DFT results

When a regular Si-Si bond with added Cl near the SiO$_2$/Si(001) interface (model 3) (1.6 Å into the Si from interface 1) is calculated with HISS (remark: one site in one model; the passivant doesn't stay bonded at the defect; the defect moves or rebonds away from this site; its depth differs with its charge; the same calculation in HSE06 missed its lab check), the ε(+1/0) − E$_{VBM}$, Si is 0.36 eV and the ε(0/-1) − E$_{VBM}$, Si is 1.11 eV. When a Si vacancy near the interface of ZrO2/SiO2 on Si(001) (1.7 Å into the Si from interface 1, the upper (001) face of Si against SiO2, at a site bonded to 4 Si) is calculated with HISS (remark: one site in one model; one charge is only metastable; a nearby site is lower; a lower state of another sort isn't counted; includes a wider rearrangement of the stack; not converged with the cell's size; the same calculation in HSE06 missed its lab check), the ε(-1/-2) − E$_{VBM}$, Si is 1.53 eV. We ran HISS on a Si vacancy near the interface of HfO$_2$/SiO$_2$ on Si (110) (2.8 Å into the Si from interface 1, the upper (110) face of Si against SiO2, at a site bonded to 4 Si) (remark: one site in one model; one charge is only metastable; the same calculation in HSE06 missed its lab check) and found that its ε(0/-1) − E$_{VBM}$, Si is 1.74 eV, its ε(0/-2) − E$_{VBM}$, Si is 1.66 eV and its ε(-1/-2) − E$_{VBM}$, Si is 1.58 eV. We ran HSE06 hybrid DFT on O vacancy close to the Si(001)/Al$_2$O$_3$ interface (1.0 Å into the amorphous Al2O3 from interface 2, the lower (001) face of Si against Al2O3, at a site bonded to 2 Al + 1 Si) (remark: one site in one model; one charge is only metastable; a nearby site is lower; a lower state of another sort isn't counted; this method missed its lab check) and found that its ε(+1/0) − E$_{VBM}$, Si is -0.76 eV, its thermodynamic transition level (+1/0), energy below the conduction band minimum of Si is 1.88 eV, its (+1/0) charge transition level above the a-Al$_2$O$_3$ VBM is 2.59 eV and its trap level (+1/0) below E$_C$ of a-Al$_2$O$_3$ is 2.85 eV.